{"formula": "ordered Cd0.25Mg0.75S", "sg": "#25", "xc": "LDA", "formation energy per atom [eV per atom]": -1.31}
{"formula": "rubidium silver holmium fluoride (Rb2AgHoF6)", "sg": "#87", "xc": "PBEsol", "formation energy per atom [eV per atom]": -2.88}
{"formula": "Fe5Ga2Ge", "sg": "I4/mmm", "xc": "PBEsol", "formation energy per atom [eV per atom]": -0.15}
{"formula": "BaPt3B", "sg": "P4mm", "xc": "PBEsol", "formation energy per atom [eV per atom]": -0.47}